## Ge (germanium), substitutional O atom (OGe), at the measured lattice, charge 0
DFT (r2SCAN) results
remark: such values missed their lab check; one k-point can split like atoms by about 0.3 eV
ΔE_B(Ge 2p) relative to the perfect crystal (initial state, mean of 2 atoms 4.7 Å from the defect centre): -0.15 eV